Simulation summary

V2PdN (No. 194) by HSE => electronic density of states near the Fermi level (within about 0.2 eV) 0.453 states/eV per atom
VFeCoIn (No. 216) by GGA-PBEsol (remark: not the ground state) => electronic density of states near the Fermi level (within about 0.2 eV) 0.831 states/eV per atom, average band velocity magnitude at E_F 1.547 10⁵ m/s, degree of spin polarisation around E_F 73.96 %, shear modulus (VRH average) 44.17 GPa, E_Hill 123.3 GPa, elastic stiffness constant C11 227.3 GPa
ZrPt2S2Te4 (No. 156), at 0.5 GPa by rVV10 => electronic density of states near the Fermi level (within about 0.2 eV) 0.471 states/eV per atom
TiIrRhAl (I-4m2) by GGA-PBEsol => electronic density of states near the Fermi level (within about 0.2 eV) 0.274 states/eV per atom, average band velocity magnitude at E_F 6.130 10⁵ m/s, shear modulus (VRH average) 115.4 GPa, E_Hill 297.2 GPa, elastic stiffness constant C11 356.2 GPa, elastic stiffness constant C12 177.6 GPa
Ta3Sn (Pm-3n), -0.5% uniaxial strain along [111] by r2SCAN-L => electronic density of states near the Fermi level (within about 0.2 eV) 1.171 states/eV per atom
NbVW2 (No. 225) by PBEsol+SOC => electronic density of states near the Fermi level (within about 0.2 eV) 0.736 states/eV per atom
TaTiN2 (No. 51), on the lattice of TaMoN2 by HSE => electronic density of states near the Fermi level (within about 0.2 eV) 0.375 states/eV per atom
HfPdAgAl (No. 216), at 5 GPa by r²SCAN => electronic density of states near the Fermi level (within about 0.2 eV) 0.357 states/eV per atom, average band velocity magnitude at E_F 5.535 10⁵ m/s